We ran GAM on a (110) surface slab of ordered Mg<sub>0.5</sub>Zn<sub>0.5</sub>Te (approximately 11 Å thick, with S on the outermost Te sites) and found that its computed smallest direct gap is 1.465 eV.